Relaxed structures from a DFT study of these cases:
- Ti on Si's site with added H near the interface of Si4O5N2 on Si(001)
- Ti on Si's site near the interface of Si4O5N2 on Si(001)

They can include metastable forms and reference structures, such as a clean host or a free molecule. Learned potentials proposed many of the starting structures, and made any amorphous part.

A periodic cell (H7N22O54Si153Ti, charge -4, net moment 1 μB), relaxed in r2SCAN:
237
Lattice="11.5491 0 0 0 11.5491 0 -0.5436 -0.5228 28.8671" pbc="T T T"
O 10.908 7.299 0.159
O 0.425 11.329 0.215
O 3.3 11.316 0.267
Si 10.334 11.419 0.497
Si 9.289 3.828 0.562
O 5.14 6.022 0.569
Si 4.561 7.532 0.634
Si 4.938 11.255 0.626
Si 2.209 3.566 0.667
Si 5.197 3.28 0.836
Si 9.467 7.457 1.023
Si 2.269 7.591 1.013
Si 1.85 11.35 1.086
Si 9.552 1.775 1.781
O 5.569 8.089 1.78
Si 5.466 5.234 2.025
Si 1.784 5.525 2.01
Si 9.549 9.6 1.954
Si 5.481 1.445 2.117
Si 1.828 1.825 2.202
Si 9.371 5.504 2.212
Si 5.541 9.669 2.271
Si 1.819 9.435 2.369
Si 7.576 1.73 3.215
Si 11.346 1.849 3.376
Si 7.378 5.615 3.395
Si 11.394 5.573 3.406
Si 7.616 9.651 3.377
Si 3.642 5.568 3.487
Si 11.337 9.462 3.508
Si 3.688 1.729 3.602
Si 3.695 9.568 3.726
Si 7.457 3.651 4.704
Si 7.491 7.611 4.708
Si 7.579 -0.052 4.795
Si 11.364 3.705 4.822
Si 11.338 7.503 4.815
Si 11.357 11.455 4.78
Si 3.676 3.69 4.895
Si 3.681 7.518 4.877
Si 3.643 11.455 5.038
Si 9.388 3.712 6.103
Si 9.392 7.539 6.141
Si 1.666 -0.112 6.247
Si 5.656 -0.112 6.214
Si 9.463 -0.101 6.183
Si 1.723 3.693 6.217
Si 5.619 3.692 6.202
Si 1.718 7.544 6.191
Si 5.628 7.563 6.184
Si 9.433 1.828 7.522
Si 5.613 5.631 7.545
Si 9.406 5.614 7.502
Si 1.695 9.48 7.536
Si 5.6 9.494 7.542
Si 9.421 9.488 7.497
Si 1.709 1.796 7.598
Si 5.606 1.788 7.577
Si 1.721 5.629 7.567
Si 3.664 1.766 8.915
Si 7.531 1.793 8.908
Si 11.325 1.808 8.92
Si 3.669 5.649 8.92
Si 7.524 5.63 8.914
Si 11.32 5.627 8.9
Si 3.635 9.503 8.876
Si 7.521 9.502 8.902
Si 11.33 9.496 8.893
Si 7.519 7.569 10.249
Si 11.335 7.575 10.239
Si 3.627 -0.152 10.281
Si 7.508 -0.12 10.28
Si 11.33 -0.121 10.266
Si -0.181 3.708 10.292
Si 3.667 3.69 10.268
Si 7.503 3.7 10.271
Si 3.63 7.602 10.266
Si 1.695 -0.162 11.634
Si 5.567 -0.133 11.62
Si 5.582 3.712 11.642
Si 9.425 3.655 11.613
Si 1.685 7.577 11.621
Si 9.436 7.613 11.619
Si 5.585 7.663 11.579
Si 9.426 -0.155 11.662
Si 1.759 3.674 11.657
Si 9.466 5.623 12.851
Si 5.514 5.726 12.87
Si 1.74 1.742 13.046
Si 5.545 1.768 13.01
Si 9.431 1.754 13.04
Si 1.755 5.621 12.97
Si 1.757 9.474 13.014
Si 5.634 9.543 13.012
Si 9.406 9.498 13.083
Si 7.499 5.773 14.065
Si -0.219 5.444 14.257
Si -0.178 9.408 14.343
Si -0.195 1.689 14.429
Si 7.473 1.719 14.371
Si 3.663 1.859 14.449
Si 3.678 5.757 14.364
H 2.348 8.277 14.532
Si 7.512 9.614 14.496
Ti 3.658 9.427 14.55
Si 7.327 3.838 15.3
Si -0.119 7.372 15.535
Si 7.479 7.545 15.617
Si 3.601 3.849 15.734
Si -0.182 -0.27 15.794
Si -0.269 3.591 15.826
Si 3.748 0.024 15.891
Si 7.608 -0.024 16.045
Si 3.704 7.48 16.047
Si 9.073 3.85 16.755
Si 5.631 4.415 16.814
Si 9.474 7.084 16.752
Si 1.728 0.237 17.027
Si 5.751 6.745 17.001
Si 1.659 6.813 16.976
H 1.499 1.716 17.114
Si 1.675 4.349 17.074
Si 5.574 0.006 17.326
N 9.294 5.423 17.421
Si 9.682 -0.045 17.453
O 8.331 2.778 17.845
O 5.388 10.148 18.248
O 1.32 7.786 18.293
O 6.041 3.94 18.387
N 9.763 7.633 18.417
O 10.251 1.103 18.545
N 5.704 1.338 18.519
O 9.472 10.247 18.482
O 1.983 3.681 18.573
O 6.308 6.92 18.558
Si 6.925 2.61 18.656
Si 9.713 6.009 18.939
Si 1.849 -0.051 19.351
Si 9.389 8.936 19.414
O 11.143 5.452 19.482
O 3.413 8.671 19.575
Si 4.432 9.944 19.555
N 3.562 -0.102 19.659
Si 1.805 8.365 19.701
Si 4.557 1.314 19.824
Si 7.161 7.048 19.907
Si 10.871 1.312 20.038
N 1.048 1.481 19.998
Si 1.926 3.027 20.046
N 7.808 8.661 20.033
N 8.512 5.917 20.143
N 1.19 9.987 20.067
O 7.419 2.348 20.179
N 3.49 2.523 20.605
O 1.374 7.103 20.739
O 7.555 -0.303 20.839
Si 0.46 5.702 20.831
O 10.373 9.02 20.77
O 5.408 9.693 20.833
O 10.6 -0.008 20.932
O 10.149 2.494 20.904
O 1.336 4.293 20.999
H 6.191 6.83 20.983
Si 7.013 9.738 21.074
Si -0.102 10.191 21.176
Si 7.049 1.186 21.267
N 5.372 1.155 21.398
Si 9.031 5.634 21.738
N 10.76 5.855 22.047
H 2.898 0.52 22.117
Si 3.874 1.611 22.094
Si 9.259 2.662 22.268
O 8.635 4.149 22.25
O 8.01 1.638 22.495
O 8.121 6.68 22.583
O 7.317 9.262 22.614
O 0.536 10.369 22.677
Si 7.238 7.806 23.32
O 5.649 7.412 23.367
O 10.196 2.444 23.562
O 3.931 2.06 23.665
H 1.277 4.747 23.731
Si 10.964 6.156 23.727
O 10.798 7.745 24.067
Si 1.01 10.887 24.162
H 7.09 4.379 24.334
N 0.868 5.464 24.316
O 3.23 8.077 24.326
O 2.518 -0.074 24.377
O 9.658 5.532 24.481
O 0.065 0.554 24.637
Si 4.714 7.506 24.686
Si 3.58 1.04 24.925
Si 10.497 1.672 24.946
N 7.839 7.749 24.923
N 0.88 9.477 25.119
N 7.114 4.955 25.163
Si 8.388 6.087 25.328
Si 10.905 8.754 25.339
O 4.919 0.27 25.411
O 4.606 6.021 25.367
O 9.793 9.92 25.415
Si 2.202 8.498 25.535
O 9.214 0.922 25.592
N 5.379 8.622 25.808
O 11.013 2.792 25.974
Si 1.353 5.547 25.973
Si 7.058 8.832 26.033
N 7.276 10.553 26.009
O 3.024 1.947 26.138
Si 5.738 5.137 26.169
O 1.818 7.077 26.213
Si 8.904 11.016 26.242
O 2.485 4.468 26.379
O 2.967 9.395 26.623
Si 5.933 -0.084 26.653
O 10.881 7.913 26.711
N 5.1 3.666 26.778
N 8.869 6.163 26.948
Si 3.407 3.285 27.022
N 0.004 5.26 27.004
Si 4.453 9.103 27.167
O 6.496 1.299 27.277
Si -0.388 3.616 27.357
O 6.3 6.041 27.403
Si 10.458 6.513 27.433
O 7.449 8.384 27.547
O 9.234 11.002 27.822
Si 6.077 2.746 27.934
N 5.102 10.534 27.868
Si 7.628 6.8 27.965
O 0.753 2.85 28.18
O 4.349 7.864 28.173
O 9.885 3.583 28.302
O 7.446 3.451 28.42
H 1.204 7.333 28.527
N 3.2 2.989 28.718

A periodic cell (H7N22O54Si153Ti, charge -4, net moment 1 μB), relaxed in r2SCAN:
237
Lattice="11.5491 0 0 0 11.5491 0 -0.5436 -0.5228 28.8671" pbc="T T T"
O 10.9 7.292 0.156
O 0.412 11.33 0.22
O 3.287 11.316 0.27
Si 10.32 11.422 0.493
Si 9.284 3.826 0.564
O 5.131 6.018 0.576
Si 4.549 7.527 0.637
Si 4.926 11.25 0.625
Si 2.196 3.562 0.672
Si 5.187 3.275 0.839
Si 9.458 7.453 1.019
Si 2.256 7.583 1.018
Si 1.837 11.348 1.091
Si 9.537 1.774 1.789
O 5.55 8.085 1.788
Si 9.534 9.597 1.95
Si 5.452 5.229 2.033
Si 1.766 5.518 2.022
Si 5.463 1.441 2.123
Si 1.81 1.821 2.212
Si 9.357 5.503 2.215
Si 5.521 9.666 2.275
Si 1.801 9.43 2.371
Si 7.558 1.724 3.226
Si 11.325 1.847 3.392
Si 7.364 5.608 3.405
Si 11.372 5.565 3.423
Si 7.599 9.648 3.377
Si 3.626 5.561 3.497
Si 11.317 9.46 3.51
Si 3.67 1.725 3.612
Si 3.674 9.564 3.73
Si 7.433 3.642 4.717
Si 7.469 7.61 4.712
Si 7.556 -0.06 4.803
Si 11.328 3.698 4.849
Si 11.313 7.503 4.822
Si 11.33 11.449 4.792
Si 3.652 3.684 4.909
Si 3.66 7.514 4.882
Si 3.619 11.448 5.046
Si 9.345 3.698 6.141
Si 9.366 7.54 6.15
Si 9.434 -0.108 6.198
Si 1.697 3.687 6.232
Si 5.596 3.683 6.216
Si 1.695 7.541 6.195
Si 5.605 7.561 6.19
Si 5.631 11.428 6.222
Si 1.641 11.431 6.256
Si 5.59 5.628 7.549
Si 9.353 5.622 7.518
Si 1.67 9.475 7.545
Si 9.38 9.485 7.518
Si 1.68 1.785 7.612
Si 5.579 1.775 7.591
Si 9.384 1.803 7.564
Si 1.691 5.629 7.575
Si 5.572 9.488 7.556
Si 3.637 1.753 8.928
Si 11.298 1.795 8.938
Si 3.649 5.646 8.919
Si 11.278 5.613 8.893
Si 3.606 9.495 8.891
Si 7.481 9.499 8.936
Si 11.3 9.489 8.898
Si 7.475 1.759 8.965
Si 7.475 5.662 8.952
Si 11.269 7.557 10.225
Si 3.614 -0.162 10.305
Si 11.289 -0.136 10.287
Si 3.656 3.688 10.262
Si 7.492 3.707 10.268
Si 11.344 3.704 10.298
Si 3.618 7.591 10.277
Si 7.416 7.602 10.326
Si 7.42 -0.162 10.368
Si 1.672 -0.162 11.638
Si 9.406 3.646 11.624
Si 1.747 3.667 11.644
Si 5.578 3.74 11.623
Si 1.641 7.517 11.561
Si 9.382 7.605 11.621
Si 9.385 -0.171 11.684
Si 5.485 7.78 11.716
Si 5.473 -0.213 11.758
Si 9.44 5.617 12.857
Si 5.491 5.75 12.86
Si 1.678 9.413 12.895
Si 1.741 1.749 13.049
Si 5.56 1.801 12.977
Si 1.734 5.61 12.969
Si 9.428 1.745 13.056
Si 9.305 9.479 13.089
Si 5.189 9.584 13.384
Si 7.474 5.777 14.071
Si -0.238 5.425 14.257
Si 3.666 5.8 14.349
Si -0.224 9.366 14.299
Si -0.182 1.676 14.436
Si 7.467 1.727 14.382
Si 3.698 1.981 14.392
Si 7.373 9.628 14.495
Ti 2.96 9.741 15.03
Si 7.318 3.847 15.316
Si -0.103 7.355 15.527
Si 7.492 7.564 15.613
Si 3.588 3.907 15.721
Si -0.068 11.236 15.742
Si 4.048 0.196 15.789
Si -0.269 3.572 15.83
Si 7.682 -0.031 16.043
Si 3.723 7.546 15.975
Si 9.49 7.089 16.744
Si 9.077 3.853 16.759
Si 5.618 4.441 16.822
H 2.423 9.707 16.817
Si 1.942 -0.001 16.929
H 1.654 1.52 16.907
Si 1.709 6.804 16.949
Si 5.751 6.779 16.977
Si 1.674 4.341 17.057
Si 9.784 -0.068 17.418
Si 5.698 0.03 17.36
N 9.306 5.431 17.41
O 8.346 2.803 17.874
O 5.418 10.16 18.227
O 1.349 7.71 18.299
O 6.038 3.957 18.391
N 9.79 7.634 18.405
O 10.301 1.104 18.5
O 2.022 3.68 18.548
O 6.295 6.965 18.542
O 9.533 10.246 18.464
N 5.76 1.342 18.563
Si 6.943 2.643 18.686
Si 9.731 6.012 18.929
Si 1.899 -0.084 19.284
Si 9.428 8.94 19.401
O 11.152 5.444 19.476
Si 4.463 9.934 19.535
O 3.452 8.652 19.554
N 3.602 -0.113 19.665
Si 1.843 8.338 19.681
Si 4.588 1.301 19.843
N 1.095 1.459 19.919
Si 7.175 7.072 19.882
Si 10.921 1.301 19.994
Si 1.957 3.013 20.014
N 7.841 8.678 20.01
N 1.229 9.963 20.034
N 8.519 5.93 20.125
O 7.427 2.395 20.216
N 3.516 2.517 20.602
O 1.403 7.087 20.74
O 7.575 -0.288 20.829
Si 0.481 5.691 20.82
O 10.407 9.015 20.759
O 5.442 9.684 20.81
O 10.651 -0.017 20.891
O 10.194 2.473 20.877
O 1.347 4.271 20.973
H 6.211 6.861 20.965
Si 7.044 9.747 21.058
Si -0.055 10.181 21.148
Si 7.07 1.199 21.277
N 5.393 1.153 21.425
Si 9.043 5.634 21.718
N 10.774 5.855 22.035
H 2.909 0.525 22.117
Si 3.887 1.614 22.1
Si 9.302 2.653 22.241
O 8.671 4.139 22.217
O 8.056 1.628 22.493
O 8.124 6.665 22.576
O 7.341 9.256 22.596
O 0.57 10.366 22.656
Si 7.247 7.802 23.305
O 5.655 7.418 23.359
O 10.235 2.447 23.543
O 3.931 2.065 23.673
H 1.273 4.735 23.731
Si 10.967 6.151 23.718
O 10.799 7.739 24.064
Si 1.021 10.879 24.149
H 7.088 4.37 24.332
N 0.867 5.456 24.312
O 3.234 8.071 24.322
O 2.526 -0.078 24.378
O 9.659 5.526 24.471
O 0.069 0.541 24.626
Si 4.719 7.503 24.679
Si 3.581 1.039 24.928
Si 10.507 1.667 24.929
N 7.84 7.744 24.913
N 0.883 9.47 25.109
N 7.115 4.946 25.161
Si 8.389 6.082 25.318
Si 10.907 8.749 25.335
O 4.92 0.27 25.414
O 4.61 6.016 25.357
O 9.794 9.914 25.416
Si 2.203 8.49 25.529
O 9.217 0.918 25.567
N 5.38 8.616 25.807
O 11.014 2.779 25.972
Si 1.349 5.54 25.97
Si 7.061 8.829 26.025
N 7.275 10.552 26.007
O 3.022 1.941 26.146
Si 5.737 5.131 26.165
O 1.816 7.071 26.209
Si 8.904 11.018 26.232
O 2.481 4.463 26.38
O 2.967 9.385 26.62
Si 5.932 -0.088 26.656
O 10.882 7.908 26.709
N 5.095 3.663 26.782
N 8.867 6.158 26.94
Si 3.401 3.281 27.026
N -0.001 5.253 27.002
Si 4.452 9.095 27.166
O 6.493 1.294 27.285
Si -0.395 3.608 27.354
O 6.296 6.037 27.4
Si 10.455 6.508 27.429
O 7.452 8.38 27.539
O 9.231 11.018 27.814
Si 6.07 2.742 27.938
N 5.097 10.527 27.869
Si 7.626 6.795 27.956
O 0.742 2.845 28.185
O 4.345 7.858 28.177
O 9.875 3.575 28.297
O 7.435 3.45 28.43
H 1.192 7.318 28.53
N 3.189 2.987 28.724

A periodic cell (H7N22O54Si153Ti, charge -4, net moment 1 μB), relaxed in r2SCAN:
237
Lattice="11.5491 0 0 0 11.5491 0 -0.5436 -0.5228 28.8671" pbc="T T T"
O 10.907 7.29 0.156
O 0.423 11.321 0.218
O 3.299 11.307 0.271
Si 10.332 11.412 0.497
Si 9.288 3.821 0.561
O 5.143 6.014 0.57
Si 4.561 7.522 0.634
Si 4.938 11.247 0.627
Si 2.206 3.558 0.667
Si 5.194 3.273 0.834
Si 9.466 7.448 1.021
Si 2.27 7.579 1.015
Si 1.849 11.341 1.088
Si 9.554 1.769 1.782
O 5.569 8.081 1.779
Si 5.468 5.224 2.026
Si 1.784 5.514 2.014
Si 9.551 9.59 1.954
Si 5.482 1.438 2.116
Si 1.828 1.816 2.203
Si 9.372 5.496 2.211
Si 5.542 9.66 2.272
Si 1.82 9.423 2.37
Si 7.578 1.716 3.218
Si 11.347 1.837 3.379
Si 7.381 5.601 3.398
Si 11.393 5.559 3.409
Si 7.617 9.638 3.378
Si 3.644 5.555 3.489
Si 11.338 9.449 3.51
Si 3.688 1.716 3.603
Si 3.695 9.555 3.727
Si 7.463 3.635 4.709
Si 7.495 7.598 4.71
Si 7.58 -0.068 4.799
Si 11.366 3.69 4.826
Si 11.341 7.49 4.817
Si 11.359 11.441 4.783
Si 3.681 3.676 4.897
Si 3.685 7.505 4.878
Si 3.645 11.441 5.039
Si 9.392 3.689 6.114
Si 9.396 7.523 6.144
Si 1.727 3.676 6.22
Si 5.624 3.675 6.206
Si 1.722 7.529 6.192
Si 5.631 7.549 6.186
Si 1.669 11.421 6.249
Si 5.657 11.42 6.216
Si 9.466 11.429 6.185
Si 9.438 1.8 7.533
Si 5.619 5.616 7.546
Si 9.406 5.598 7.504
Si 1.702 9.464 7.539
Si 5.604 9.478 7.547
Si 9.426 9.471 7.502
Si 1.715 1.777 7.601
Si 5.611 1.768 7.582
Si 1.726 5.614 7.568
Si 3.669 1.746 8.919
Si 7.534 1.767 8.92
Si 11.336 1.781 8.929
Si 3.675 5.631 8.921
Si 7.526 5.618 8.921
Si 11.321 5.603 8.896
Si 3.64 9.484 8.882
Si 7.526 9.484 8.908
Si 11.338 9.477 8.897
Si 11.336 7.55 10.234
Si 3.647 -0.171 10.289
Si 7.508 -0.147 10.298
Si 11.346 -0.148 10.285
Si -0.179 3.685 10.29
Si 3.671 3.673 10.267
Si 7.507 3.683 10.269
Si 3.642 7.583 10.27
Si 7.514 7.56 10.261
Si 1.759 3.647 11.649
Si 9.427 3.637 11.611
Si 5.588 3.696 11.637
Si 1.689 7.539 11.611
Si 9.442 7.598 11.621
Si 5.587 7.668 11.605
Si 1.72 -0.17 11.656
Si 5.57 -0.159 11.652
Si 9.436 -0.174 11.673
Si 9.466 5.606 12.848
Si 5.513 5.708 12.861
Si 9.433 1.741 13.044
Si 5.542 1.761 13.014
Si 1.753 5.589 12.966
Si 1.737 9.445 12.977
Si 1.757 1.738 13.069
Si 5.595 9.536 13.087
Si 9.422 9.479 13.095
Si 7.498 5.763 14.06
Si -0.22 5.424 14.255
Si 3.676 5.717 14.341
Si -0.193 1.678 14.433
Si 7.471 1.714 14.371
Si -0.152 9.393 14.365
Si 3.679 1.86 14.468
Si 7.518 9.616 14.501
Ti 3.621 9.439 14.683
Si 7.324 3.834 15.301
Si -0.117 7.35 15.535
Si 7.49 7.544 15.604
Si 3.592 3.842 15.723
Si -0.172 -0.276 15.805
Si -0.272 3.579 15.831
Si 3.737 0.012 15.887
Si 3.704 7.424 16.012
Si 7.604 -0.02 16.051
H 3.541 9.468 16.453
Si 9.069 3.846 16.755
Si 5.619 4.417 16.806
Si 9.472 7.08 16.751
Si 1.729 0.272 17.029
Si 5.758 6.75 16.977
Si 1.664 6.811 16.972
H 1.455 1.742 17.111
Si 1.674 4.345 17.068
Si 5.567 0.014 17.328
N 9.29 5.421 17.418
Si 9.68 -0.046 17.452
O 8.324 2.781 17.849
O 1.329 7.798 18.276
O 5.41 10.163 18.267
O 6.039 3.957 18.381
N 9.758 7.633 18.413
O 10.247 1.103 18.543
N 5.692 1.355 18.515
O 6.293 6.938 18.541
O 9.467 10.246 18.482
O 1.984 3.693 18.573
Si 6.915 2.621 18.656
Si 9.706 6.008 18.937
Si 1.845 -0.043 19.345
Si 9.383 8.936 19.412
O 11.135 5.452 19.477
O 3.415 8.675 19.574
Si 4.432 9.95 19.556
N 3.558 -0.098 19.658
Si 1.806 8.373 19.69
Si 4.55 1.32 19.823
Si 7.149 7.052 19.895
Si 10.868 1.316 20.036
N 1.043 1.49 20
Si 1.921 3.034 20.046
N 7.801 8.662 20.03
N 8.5 5.919 20.136
N 1.187 9.991 20.058
O 7.407 2.357 20.179
N 3.485 2.528 20.605
O 1.367 7.109 20.725
O 7.55 -0.299 20.836
Si 0.454 5.708 20.825
O 10.369 9.021 20.766
O 5.402 9.693 20.84
O 10.6 -0.006 20.93
O 10.14 2.494 20.901
O 1.331 4.302 20.997
H 6.176 6.829 20.968
Si 7.008 9.741 21.072
Si -0.103 10.191 21.17
Si 7.042 1.19 21.264
N 5.365 1.156 21.396
Si 9.023 5.637 21.731
N 10.752 5.861 22.04
H 2.889 0.525 22.115
Si 3.868 1.613 22.092
O 8.63 4.152 22.246
Si 9.253 2.663 22.266
O 8.002 1.64 22.493
O 8.112 6.681 22.577
O 7.316 9.264 22.612
O 0.536 10.363 22.672
Si 7.234 7.808 23.317
O 5.646 7.414 23.365
O 10.188 2.444 23.56
O 3.928 2.057 23.666
H 1.272 4.747 23.722
Si 10.958 6.155 23.721
O 10.794 7.743 24.064
Si 1.007 10.883 24.156
H 7.084 4.378 24.328
N 0.861 5.46 24.31
O 3.228 8.075 24.325
O 2.515 -0.078 24.375
O 9.653 5.53 24.475
O 0.06 0.55 24.629
Si 4.711 7.504 24.684
Si 3.577 1.036 24.924
Si 10.493 1.669 24.941
N 7.835 7.746 24.921
N 0.877 9.475 25.117
N 7.11 4.951 25.16
Si 8.383 6.085 25.324
Si 10.902 8.751 25.338
O 4.914 0.263 25.411
O 4.604 6.018 25.363
O 9.79 9.916 25.415
Si 2.198 8.495 25.533
O 9.212 0.918 25.59
N 5.376 8.618 25.808
O 11.012 2.784 25.972
Si 1.348 5.542 25.967
Si 7.055 8.828 26.033
N 7.273 10.55 26.01
O 3.022 1.942 26.139
Si 5.735 5.134 26.166
O 1.814 7.072 26.208
Si 8.901 11.013 26.242
O 2.481 4.463 26.374
O 2.963 9.388 26.624
Si 5.929 -0.089 26.653
O 10.879 7.908 26.709
N 5.096 3.663 26.776
N 8.866 6.158 26.944
Si 3.403 3.281 27.02
N 0 5.254 26.999
Si 4.449 9.097 27.168
O 6.491 1.294 27.276
Si -0.391 3.61 27.354
O 6.297 6.037 27.4
Si 10.455 6.507 27.429
O 7.447 8.379 27.546
O 9.233 10.998 27.822
Si 6.074 2.742 27.933
N 5.099 10.527 27.868
Si 7.626 6.794 27.962
O 0.749 2.846 28.181
O 4.346 7.857 28.174
O 9.881 3.578 28.298
O 7.443 3.445 28.421
H 1.205 7.316 28.528
N 3.197 2.984 28.716

A periodic cell (H7N22O54Si153Ti, charge -4, net moment 1 μB), relaxed in r2SCAN:
237
Lattice="11.5491 0 0 0 11.5491 0 -0.5436 -0.5228 28.8671" pbc="T T T"
O 10.909 7.294 0.155
O 0.427 11.329 0.23
O 3.304 11.315 0.28
Si 10.335 11.419 0.505
Si 9.293 3.828 0.566
O 5.15 6.024 0.581
Si 4.568 7.532 0.644
Si 4.943 11.255 0.635
Si 2.207 3.567 0.675
Si 5.195 3.283 0.84
Si 9.47 7.454 1.023
Si 2.276 7.586 1.024
Si 1.854 11.349 1.099
Si 9.562 1.777 1.792
O 5.579 8.092 1.786
Si 5.474 5.233 2.037
Si 1.791 5.522 2.028
Si 9.558 9.594 1.964
Si 5.489 1.448 2.123
Si 1.836 1.824 2.214
Si 9.378 5.505 2.22
Si 5.55 9.67 2.283
Si 1.827 9.431 2.38
Si 7.584 1.73 3.231
Si 11.354 1.845 3.392
Si 7.389 5.609 3.412
Si 11.399 5.565 3.424
Si 7.625 9.648 3.392
Si 3.652 5.562 3.503
Si 11.346 9.455 3.52
Si 3.697 1.723 3.614
Si 3.703 9.563 3.737
Si 7.467 3.647 4.728
Si 7.501 7.607 4.725
Si 7.589 -0.054 4.808
Si 11.373 3.696 4.843
Si 11.352 7.498 4.832
Si 11.372 11.447 4.794
Si 3.689 3.682 4.91
Si 3.694 7.513 4.889
Si 3.656 11.449 5.05
Si 9.4 3.691 6.132
Si 9.478 -0.111 6.193
Si 1.736 3.681 6.235
Si 5.628 3.689 6.226
Si 1.735 7.535 6.208
Si 9.405 7.53 6.157
Si 5.638 7.559 6.203
Si 5.669 11.433 6.225
Si 1.682 11.425 6.262
Si 9.414 5.602 7.517
Si 9.441 9.482 7.513
Si 1.723 1.779 7.616
Si 5.617 1.778 7.597
Si 9.446 1.801 7.556
Si 1.739 5.619 7.586
Si 5.611 5.632 7.571
Si 1.724 9.47 7.557
Si 5.616 9.493 7.559
Si 3.675 1.754 8.937
Si 7.536 1.765 8.94
Si 7.529 5.608 8.927
Si 11.335 5.603 8.908
Si 3.664 9.502 8.906
Si 7.54 9.495 8.918
Si 11.356 9.492 8.907
Si 11.348 1.776 8.951
Si 3.671 5.649 8.962
Si 11.341 7.563 10.24
Si -0.185 -0.152 10.314
Si 3.655 -0.158 10.311
Si 7.514 -0.147 10.32
Si -0.176 3.689 10.301
Si 3.67 3.679 10.281
Si 7.506 3.682 10.286
Si 3.658 7.616 10.29
Si 7.563 7.552 10.254
Si 9.429 3.644 11.624
Si 1.648 7.575 11.649
Si 5.662 7.683 11.579
Si 1.738 -0.192 11.689
Si 5.576 -0.201 11.671
Si 9.444 -0.166 11.686
Si 1.761 3.673 11.658
Si 5.58 3.702 11.653
Si 9.462 7.604 11.65
Si 9.478 5.606 12.861
Si 5.549 5.706 12.892
Si 5.564 1.742 13.003
Si 1.699 5.593 12.999
Si 1.738 1.745 13.054
Si 9.436 1.751 13.057
Si 1.828 9.484 13.092
Si 5.496 9.517 13.141
Si 9.413 9.495 13.105
Ti 3.684 7.781 13.196
Si 7.521 5.785 14.068
Si -0.235 5.436 14.281
Si -0.191 1.696 14.447
Si 7.474 1.726 14.386
Si 3.677 1.827 14.423
Si 3.652 5.617 14.412
Si -0.143 9.389 14.351
Si 7.48 9.621 14.491
H 3.886 10.27 15.19
Si 7.341 3.854 15.301
Si -0.109 7.364 15.542
Si 7.498 7.559 15.605
Si -0.192 -0.277 15.791
Si -0.262 3.597 15.847
Si 3.618 3.766 15.79
Si 3.728 7.596 15.836
Si 3.758 0.017 15.901
Si 7.625 -0.028 16.05
Si 9.483 7.102 16.749
Si 9.082 3.857 16.757
Si 5.647 4.453 16.814
Si 5.717 6.801 16.924
Si 1.748 6.851 16.886
Si 1.723 0.181 17.026
H 1.639 1.676 17.091
Si 1.689 4.375 17.072
Si 5.607 0.002 17.34
N 9.285 5.439 17.409
Si 9.683 -0.034 17.462
O 8.328 2.793 17.851
O 1.4 7.792 18.234
O 5.389 10.15 18.255
O 6.047 3.974 18.39
N 9.773 7.642 18.418
N 5.682 1.364 18.497
O 6.252 6.984 18.508
O 9.476 10.257 18.492
O 10.253 1.111 18.554
Si 6.918 2.632 18.649
O 1.974 3.696 18.575
Si 9.698 6.015 18.929
Si 1.842 -0.055 19.35
Si 9.385 8.94 19.415
O 11.116 5.435 19.475
O 3.42 8.677 19.599
Si 4.431 9.951 19.565
N 3.558 -0.094 19.651
Si 1.811 8.36 19.668
Si 4.546 1.326 19.818
Si 7.123 7.067 19.858
Si 10.872 1.314 20.046
N 1.048 1.481 19.992
Si 1.917 3.034 20.043
N 7.795 8.669 20.017
N 1.181 9.979 20.048
N 8.479 5.931 20.118
O 7.405 2.352 20.171
N 3.482 2.531 20.604
O 1.352 7.102 20.697
O 7.557 -0.293 20.835
Si 0.441 5.703 20.814
O 10.36 9.023 20.777
O 5.408 9.713 20.842
O 10.609 -0.007 20.941
O 10.148 2.493 20.913
H 6.159 6.841 20.939
O 1.319 4.296 20.998
Si 7.015 9.746 21.069
Si -0.101 10.183 21.172
Si 7.043 1.193 21.262
N 5.365 1.16 21.387
Si 9.007 5.648 21.714
N 10.74 5.869 22.031
H 2.893 0.523 22.114
Si 3.87 1.614 22.091
O 8.623 4.159 22.23
Si 9.25 2.673 22.268
O 7.999 1.65 22.492
O 8.099 6.684 22.572
O 7.322 9.269 22.609
O 0.551 10.356 22.668
Si 7.23 7.814 23.314
O 5.64 7.427 23.365
O 10.175 2.462 23.572
O 3.932 2.058 23.664
H 1.269 4.758 23.714
Si 10.95 6.163 23.713
O 10.79 7.751 24.061
Si 1.008 10.885 24.154
H 7.077 4.388 24.328
N 0.854 5.467 24.304
O 3.226 8.085 24.328
O 2.513 -0.07 24.379
O 9.648 5.538 24.471
O 0.052 0.553 24.609
Si 4.709 7.514 24.687
Si 3.578 1.041 24.926
Si 10.492 1.674 24.943
N 7.831 7.753 24.919
N 0.875 9.481 25.121
N 7.107 4.957 25.162
Si 8.38 6.092 25.323
Si 10.9 8.755 25.337
O 4.914 0.269 25.414
O 4.603 6.027 25.366
O 9.788 9.92 25.419
Si 2.196 8.501 25.538
O 9.215 0.923 25.599
N 5.374 8.627 25.813
O 11.025 2.78 25.978
Si 1.345 5.546 25.962
Si 7.055 8.835 26.034
N 7.273 10.557 26.015
O 3.025 1.949 26.141
Si 5.733 5.142 26.169
O 1.812 7.075 26.207
Si 8.902 11.018 26.249
O 2.478 4.467 26.371
O 2.961 9.391 26.631
Si 5.929 -0.082 26.658
O 10.879 7.911 26.707
N 5.096 3.672 26.782
N 8.865 6.164 26.943
Si 3.402 3.29 27.023
N -0.002 5.257 26.996
Si 4.449 9.104 27.174
O 6.489 1.303 27.281
Si -0.389 3.614 27.357
O 6.297 6.044 27.404
Si 10.455 6.511 27.428
O 7.449 8.385 27.547
O 9.237 11.001 27.829
Si 6.074 2.752 27.939
N 5.1 10.535 27.873
Si 7.627 6.801 27.964
O 0.747 2.855 28.193
O 4.349 7.864 28.181
O 9.879 3.584 28.295
O 7.442 3.451 28.433
H 1.211 7.318 28.536
N 3.197 2.995 28.722
